First-principles data

At the r2SCAN ΔSCF on r2SCAN+rVV10 geometries level, an O atom (in OH; bonded to H, and to 2 Pd of the surface; donating an H bond to O) of reacted H2O2 (split into 2 × OH (on Pd)) on clean (111) surface of palladium (θ = 0.95 nm⁻²) (remark: not checked against measurements; other products may be lower) shows an O 1s core-level shift relative to O bonded to H and O in gas-phase H2O2 (adsorbate-free surface's work function added) of -6.06 eV, an initial-state part of the O 1s shift (relative to O bonded to H and O in gaseous H2O2, after adding the adsorbate-free surface's work function) of -0.68 eV and a final-state (screening) part of the O 1s shift (relative to O bonded to H and O in gaseous H2O2, after adding the adsorbate-free surface's work function) of -5.38 eV.
At the r2SCAN level, a free-standing 1.19 nm thick (101) film of MoSi2 (I4/mmm) (12 atomic layers, both faces Si-terminated and cut 0.99 Å above the next Mo layer, with 7.4 F atoms/nm² adsorbed in an ordered layer on the top face, 300 K, current along [1-1-1]) (remark: not checked against measurements) shows a ballistic conductance per unit width for a Fermi level shift of -0.2 eV of 3.38 G₀/nm, a ballistic conductance per unit width for a Fermi level shift of -0.1 eV of 3.37 G₀/nm, a ballistic conductance per unit width for a Fermi level shift of +0.1 eV of 3.45 G₀/nm and a ballistic conductance per unit width for a Fermi level shift of +0.2 eV of 2.92 G₀/nm.
According to DD-PBE0 on HSE06 geometries, the Sc_Mg–B_Mg center in MgO (magnesium oxide) (charge -1, spin 1/2, about Cs symmetry, nucleus: O with 5 Mg at 2.05 to 2.21 Å and 1 Sc at 2.13 Å, 2.96 Å from the atom with the most spin) has a ¹⁷O isotropic hyperfine coupling constant of -18.7 MHz, an A_dip(¹⁷O) (A∥ = A_iso + 2A_dip) of -4.31 MHz, an eQV_zz/h at the ¹⁷O nucleus of -1.26 MHz and a net spin within the atom's Voronoi cell of 0.032 electrons.
At the ωB97M-V/SMD//B3LYP-D4 with no outer waters level, aqueous [Ge(C2H2O3)(OH)4]²⁻ (octahedral, singlet, ligand bound by 1 alcohol O and 1 carboxyl O; ligand, in any protonation state: glycolate) shows a highest occupied molecular orbital (HOMO) energy of -9.348 eV, a LUMO level (possibly a diffuse orbital) of 0.897 eV, an implicit-solvent free energy of solvation of -863.7 kJ mol⁻¹ and an electric dipole moment μ (centre-of-mass origin) of 4.13 D.
At the LAK on r2SCAN geometries level, a Zn atom (bonded to 4 O; 3.89 Å from the defect) at an O vacancy holding two H (charge 0; as two H on metals; the missing O was bonded to 1 Ga and 3 Zn; nearest metals Ga at 1.6 Å, Zn at 2.1 Å, Zn at 2.2 Å, Zn at 3.0 Å and Zn at 3.5 Å) in amorphous gallium zinc oxide with an atomic Ga:Zn ratio of 1:5 (remark: such values missed their lab check; a learned potential made the glass; includes a lasting rearrangement of the glass) shows a C_Q(⁶⁷Zn) of 23.5 MHz.
At the PBEsol ΔSCF on r2SCAN+rVV10 geometries level, a surface Ti atom (bonded to 8 Si, and to Cl and P of the adsorbate; 0.1 Å above the adsorbate-free surface's top heavy atom) beside reacted PCl3 (split into P (on Si and Ti) and 3 × Cl (on Ti)) on bare C54-TiSi2(001) (coverage 0.64 per nm²) (remark: its lab check passed, but had no case like this; the thin slab distorts; the surface is metastable, as it has a lower form; other products may be lower) shows a Ti 2p3/2 relative binding energy (substrate line set to zero) of 0.90 eV.
According to HSE06, N-on-O substitution near the SiO2/polar GaN interfaces (amorphous SiO2 on GaN(0001) (Ga face), interface no. 1, 5.8 Å from the interface into the SiO2, site with 2 Si nearest neighbours) (remark: one site in one model; this method missed its lab check) has a vertical CTL from q = +1 to q = 0 with respect to the GaN VBM of 1.87 eV, an E(q = 0, geometry of q = +1) − E(q = 0, relaxed geometry) of 1.46 eV and a configuration coordinate displacement ΔQ for the +1/0 transition of 2.1 amu^½ Å.
According to transition-state theory on HSE06-D3(BJ)//r2SCAN+rVV10 with a ωB97M-V cluster correction, the etch step (*O)2Si(OH)2 + H2O(g) → (*O)Si(OH)3 + *OH (H2O breaking the Si-O back bond, with a neighbouring group of the surface as the proton's relay; once the site has reacted with 1 H2O) on α-quartz SiO2(10-10) with 7.6 × 10¹⁴ vicinal silanols cm⁻² (1.31 nm² surface cell) (remark: r2SCAN+rVV10 missed its lab check on barriers; a higher saddle may lie on the way) has a common logarithm of the rate in s⁻¹ per empty site for crossing the barrier from the gas at 1 Torr and 25 °C of -18.5, a common logarithm of the rate in s⁻¹ per empty site for crossing the barrier from the gas at 1 Torr and 250 °C of -10.2, a common logarithm of the rate in s⁻¹ per empty site for crossing the barrier from the gas at 1 Torr and 600 °C of -5.7, a log₁₀ of the surface reaction rate constant k (s⁻¹) from the adsorbed state at 25 °C of -16.9, a log₁₀ of the surface reaction rate constant k (s⁻¹) from the adsorbed state at 250 °C of -4.8 and a log₁₀ of the surface reaction rate constant k (s⁻¹) from the adsorbed state at 600 °C of 1.7.
According to RPBE on r2SCAN+rVV10 geometries, a shorted capacitor of wurtzite Al0.67Sc0.33N (0001) between Mo(110) electrodes (8 cation planes thick, ordered alloy with zigzag chains of the rarer cation, bcc Mo strained to fit the film, abrupt single-domain model, with 1/3 N removed and 1/3 O added for each outermost cation at its top interface, polarized toward the top interface) (remark: not checked against measurements) has a change in electron barrier height at the top interface relative to the stoichiometric interface of -0.53 eV.
At the DD-r2SCAN level, a vacancy of O next to a vacancy of Zr in HfZrO4 (Pc) (on the O site with 1 Hf + 2 Zr neighbours at a mean 2.11 Å, net spin 1 μB at charge -1 and 0 μB at charge -2) (remark: one charge is never the lowest (negative U)) shows a (1-/2-) double acceptor level above the valence band of 1.77 eV and a (1-/2-) double acceptor level below the conduction band of 4.56 eV.
At the r2SCAN level, praseodymium-doped Hf0.5Zr0.5O2 in the polar Pca2_1 phase, Pr on 18.8% of cation sites with compensating V_O on 4.69% of O sites (fully relaxed, one Hf13Zr13Pr6O61 special quasirandom structure (SQS), single-domain, x_1 along the long axis and x_3 along P, with P referenced to fluorite) (remark: not checked against measurements; the polar phase is strongly distorted) shows a C44 of 70 GPa, a C55 of 59 GPa and a C66 of 78 GPa.
At the RPBE//rev-vdW-DF2 level, the formation of SiH2Cl* and H* from SiH3Cl* on the Ni/Si-terminated NiSi(111) slab with Ni preadsorbed at an areal density of 7.8 nm⁻² (surface cell area 1.16 nm²) (remark: the saddle is mainly another motion than the bond's breaking; it binds differently on the clean surface; the clean surface's value is doubtful) shows a ΔEa,app (covered − clean), with gas-phase reference states of -0.98 eV.
At the r2SCAN+rVV10 level, polar orthorhombic (Pca21) ZrO2 with Ge on 6.25% of the cation sites and Ce on 6.25% of the cation sites (stress-free, one quasi-random Zr28Ge2Ce2O64 cell) shows an effective coordination number of oxygen of 3.1 and an average bond distance of O to its bonded neighbors of 2.119 Å.
According to PBEsol on HSE06 geometries, the Hf_Y–Ge_Y center in cubic yttrium oxide (Ia-3) (charge -1, spin 1/2, on the Y site with 6 O at a mean 2.28 Å and the Y site with 6 O at a mean 2.28 Å, about C1 symmetry, nucleus: O with 1 Hf at 2.05 Å and 2 Y at 2.26 to 2.27 Å, 3.18 Å from the atom with the most spin) has a ¹⁷O isotropic hyperfine coupling constant of -10.2 MHz, an A_dip(¹⁷O) (A∥ = A_iso + 2A_dip) of -2.50 MHz and a net spin within the atom's Voronoi cell of 0.025 electrons.
According to PBEsol ΔSCF on r2SCAN+rVV10 geometries, an N atom (bonded to 2 H and C, and to Ti of the surface) of intact adsorbed aniline on hydroxylated (001) surface of anatase TiO2 with 4.7 terminal OH groups per nm² (θ = 0.78 nm⁻²) (remark: the real surface's full reconstruction is left out) has a BE(N 1s) relative to E_vac of the surface prior to adsorption (single-line experimental calibration) of 405.61 eV.
At the ωB97X-D3(BJ) level, the gas-phase TS for protolytic formation of Zr(CH3O)2Cl2 from Zr(CH3O)Cl3 and CH3OH with release of HCl (singlet-state reaction) shows an incipient H–Cl bond distance of 1.39 Å and a MBO of the forming H–Cl bond of 0.73.
According to r2SCAN, an O atom (bonded to 1 In and 2 Ga; 2.88 Å from the defect) at an O vacancy (charge +2; the missing O was bonded to 1 In, 1 Ga and 1 Zn; nearest metals Ga at 2.0 Å, Zn at 2.3 Å, In at 2.8 Å, Ga at 3.1 Å and Zn at 3.1 Å) in amorphous In-Ga-Zn oxide (In:Ga:Zn = 1:4:1) (remark: not checked against measurements; a learned potential made the glass; includes a lasting rearrangement of the glass; without the cell's charged background, about 0.2 eV higher per unit of positive charge; with the core hole its sign may differ) has an O 1s XPS binding energy shift (initial-state approximation) referenced to the mean of all O sites in the defect-free film of 0.50 eV and an initial-state oxygen 1s core-electron binding energy minus that of the same atom without the defect of 0.35 eV.
At the r2SCAN+rVV10 level, a surface Al atom (bonded to 7 Al, and to Cl and W of the adsorbate; 0.3 Å above the adsorbate-free surface's top heavy atom) beside the adsorbed product of the step WCl5 → WCl4* + Cl* on clean (111) surface of aluminum (θ = 0.91 nm⁻²) (remark: the product may have lower forms) shows a minimum Al–Al bond length of 2.80 Å, an upper end of the Al–Al bond-length range of 2.99 Å, an Al–Cl bond length to the adsorbate of 2.33 Å and an Al–W bond length to the adsorbate of 2.95 Å.
According to PBE0-D3(BJ)//ωB97X-D3(BJ), the gas-phase formation of MoH2Cl2 and SiH3Cl from MoHCl3 and SiH4 via ligand exchange (remark: not checked against measurements) has an enthalpy barrier at 298 K with respect to the free reactants on the triplet potential energy surface of 77.3 kJ mol⁻¹.
According to PBEsol (partly with r2SCAN force constants) + T-matrix and Boltzmann transport, the point defect Co_Zn in rhombohedral ZnInGaO4 (indium gallium zinc oxide) (R3m) (1×10²⁰ neutral defects per cm³, each with 3 unpaired electrons, host modeled as ordered) (remark: the same calculation in r2SCAN missed its lab check; leaves out scattering by the defect's spin or reorientation; the real, disordered material conducts heat much less well; sensitive to a small gap between the defect's levels) has a mean phonon-defect scattering rate τ⁻¹ at a frequency of 0.5 THz of 0.00062 ns⁻¹, a mean phonon-defect scattering rate τ⁻¹ at a frequency of 1 THz of 0.012 ns⁻¹, a mean phonon-defect scattering rate τ⁻¹ at a frequency of 1.5 THz of 0.088 ns⁻¹, a mean phonon-defect scattering rate τ⁻¹ at a frequency of 2 THz of 0.33 ns⁻¹, a mean phonon-defect scattering rate τ⁻¹ at a frequency of 3 THz of 6.8 ns⁻¹ and a mean phonon-defect scattering rate τ⁻¹ at a frequency of 4 THz of 7.6 ns⁻¹.
According to r2SCAN with semicore states, an O atom (bonded to 1 Ga and 3 Zn at 1.85 to 2.08 Å) in amorphous indium gallium zinc oxide with an atomic ratio of In:Ga:Zn = 1:3:6 (defect-free quenched configuration #6) (remark: such values missed their lab check; a learned potential made the glass) has a NQCC C_Q for ¹⁷O of -4.02 MHz.
According to binary-encounter-Bethe (BEB) theory on G0W0 levels//ωB97X-D3(BJ), gaseous Al(iPr)Cl2 (name: dichloro(isopropyl)aluminium) (remark: this method missed its lab check) has a peak total electron-impact ionisation cross-section of 18.4 Å².
At the LAK on r2SCAN geometries level, a Ga atom (bonded to 4 O; 3.76 Å from the defect) at interstitial H (charge +1; as a hydroxyl; nearest metals Ga at 2.4 Å, Ga at 2.5 Å, Ga at 2.6 Å, In at 2.8 Å and Ga at 2.8 Å) in amorphous indium gallium oxide with an atomic In:Ga ratio of 1:5 (remark: such values missed their lab check; a learned potential made the glass) shows a ⁷¹Ga quadrupolar coupling constant C_Q of -20.2 MHz.
According to RPBE//rev-vdW-DF2, AlH(CH3)2 on Al/Ir-terminated IrAl(110) with 2.9 preadsorbed PF3 per nm² (surface cell area 1.02 nm²) (remark: the same calculation in rev-vdW-DF2 missed its lab check on clean surfaces; a bond is so stretched that an adsorbate may be little more than its pieces; it may split as it lands) has a weakening of adsorption relative to the clean surface (positive if weaker) of 0.58 eV.
According to r2SCAN, (111) cleavage through a layer of substitutional Sb on Rh sites in cubic Rh (rhodium) (Fm-3m) (antimony sheet concentration 4.0/nm², equivalent to 1 in every 4 primitive planar cells, neutral supercell, to be split at an interlayer distance of 2.19 Å, Sb in the still intact crystal) has a q_Bader(Sb) of 0.81 e, a nearest Sb–Rh separation of 2.687 Å and a length increase ΔL perpendicular to the sheet of 0.14 Å.
According to optB86b-vdW, a bilayer of GaSe-type Ga2SeTe (Te-Ga-Ga-Se from the bottom) on SnSe2 sliding from AbC AccA to AbC BaaB stacking (registry given bottom first, anions in caps, strained to a shared lattice constant a) (remark: not checked against measurements) has an in-plane lattice constant of 3.883 Å.
At the r2SCAN+rVV10 level, a surface Hf atom (bonded to 3 O and 4 F, and to O of the adsorbate; 2.1 Å below the adsorbate-free surface's top heavy atom) beside intact adsorbed H2O on fluorinated monoclinic HfO2(-111) with a surface F density of 18.3 × 10¹⁴ cm⁻² (θ = 0.76 nm⁻²) (remark: the surface is metastable, as it has a lower form; a bond of the surface opens) shows a distance from Hf to its nearest bonded O neighbour of 1.96 Å, a largest bond length d(Hf–O) of 2.29 Å, a distance from Hf to its nearest bonded F neighbour of 2.04 Å, a largest bond length d(Hf–F) of 2.40 Å and a Hf–O bond length to the adsorbate of 2.27 Å.
At the HSE06 on r2SCAN geometries level, a Ga atom (bonded to 5 O; 3.60 Å from the defect) at an O vacancy (charge +2; the missing O was bonded to 2 In and 2 Ga; nearest metals Ga at 2.2 Å, In at 2.4 Å, In at 2.5 Å, Ga at 3.0 Å and Ga at 3.3 Å) in amorphous In-Ga-Zn oxide (In:Ga:Zn = 2:3:1) (remark: such values missed their lab check; a learned potential made the glass) shows a ⁷¹Ga quadrupolar coupling constant C_Q of 29.5 MHz.
According to LAK ΔSCF on r2SCAN geometries, a Zn atom (neighbours O at 1.93, 1.94 and 2.01 Å; H at 1.68 Å; nearest metal Zn at 3.03 Å; 1.68 Å from the defect) at an O vacancy holding one H (charge +1; as H on metal; the missing O was bonded to 2 In and 2 Zn; nearest metals Zn at 1.9 Å, Zn at 1.9 Å, In at 2.1 Å, In at 2.5 Å and Zn at 3.7 Å) in amorphous indium gallium zinc oxide with an atomic ratio of In:Ga:Zn = 3:1:1 (remark: not checked against measurements; a learned potential made the glass; without the cell's charged background, about 0.2 eV higher per unit of positive charge) has a Zn 2p core-level binding energy shift relative to the Zn average in the defect-free film of 0.10 eV.
According to ωB97M-V/SMD//B3LYP-D4 with 12 explicit outer waters, [Mg(C2O4)(H2O)4] = [Mg(C2O4)(OH)(H2O)3]⁻ + H⁺ in aqueous solution (ligand, in any protonation state: oxalate) (remark: this method missed its lab check; the method's mean absolute error on like measurements is 1.6 log units) has an acidity constant pK_a at 25 °C of 12.3 and a standard molar Gibbs energy of reaction at 25 °C of 70.3 kJ mol⁻¹.
At the RPBE-D3//r2SCAN+rVV10 level, CH4 adsorbed on the graphite(0001) surface (coverage 0.77 × 10¹⁴ cm⁻², molecular state) shows an energy of adsorption, negative when adsorption is favorable of -0.15 eV.
At the rev-vdW-DF2 level, the bond-breaking step MoOCl3* → MoCl3* + oxygen adatom on molybdenum (110) with a preadsorbed NH density of 10.7 nm⁻² (surface cell area 1.12 nm²) (remark: this method missed its lab check on clean surfaces' barriers; the layer rearranges into a higher form than its reference, and a lower one may exist; further bonds break past the saddle) shows a transition-state energy relative to the gas-phase reactant of -1.67 eV and a ΔEa,app (covered − clean), with gas-phase reference states of 3.13 eV.